formula, space group, system, functional, remark, bulk modulus [GPa], experimental value
AlN2Zr, P-3m1, -, PET-OMat-S (machine-learned potential), -, 222, -
AlF6LiZn, P312, -, PET-MAD-S 1.6 (machine-learned potential), -, 98, -
ordered Mg0.5Zn0.5Al2S4, F-43m, -, MACE-MPA-0 (machine-learned potential), -, 91, -
FeAl2, I4/mmm, on the lattice of RuAl2, DFT (PBEsol), -, 104, -
Co9NbTaTi, P4mm, -, MACE-MPA-0 (machine-learned potential), -, 216, -
CdHgZnTe3, P3m1, -, Stillinger-Weber (force field), -, 47, -
C3GePb4, P-4m2, -, PBE+D3(BJ), -, 62, -
ordered Ba0.5Ca0.5NbO3, P4/mmm, -, DFT (PBEsol), -, 189, -
ordered Ta0.75Nb0.25C, Cmmm, -, MACE-MPA-0 (machine-learned potential), -, 373, -
sulphur, P3221, -, PET-OMat-S (machine-learned potential), doubtful: the cell is unstable against strain in DFT, 6, "S (orthorhombic, Fddd): bulk modulus 7.7 GPa"
NbW6, C2/m, -, PET-OMAD-S (machine-learned potential), -, 272, -
HgPbSTe, Pmm2, -, DFT-LDA, -, 34, -
Au2SnS3, Imm2, -, PET-MAD-S 1.6 (machine-learned potential), -, 54, -
gold, Fm-3m, -, PBE+rVV10L, -, 153, "bulk modulus 173.2 GPa (298 K, isothermal)"
C5PbSi4, R3m, -, GFN1-xTB (tight binding), -, 180, -
ordered Ba0.5Ca0.5FCl, P4mm, -, DFT-LDA, -, 63, -
CsTi2P2, I4/mmm, -, PET-OMat-S (machine-learned potential), -, 31, -
lead hafnate, Pm-3m, in the PbTiO3 lattice, PET-OMat-S (machine-learned potential), -, 285, "unstrained PbHfO3 (orthorhombic perovskite, Pbam): bulk modulus 142 GPa"
Hg6S5Se, P3m1, -, DFT (PBEsol), -, 58, -
BaSrPb2O6, Fm-3m, -, DFT (PBEsol), -, 120, -
ordered AlIn0.5Ga0.5Se3, R3, -, SevenNet-0+D3(BJ) (machine-learned potential), -, 78, -
AlCu2O4Sc, P-3m1, -, r2SCAN meta-GGA, -, 164, -
H12CuPbN2O6, P-1, -, SevenNet-0+D3(BJ) (machine-learned potential), -, 37, -
Cr3MoSi4, R3, -, MACE-MPA-0 (machine-learned potential), -, 184, -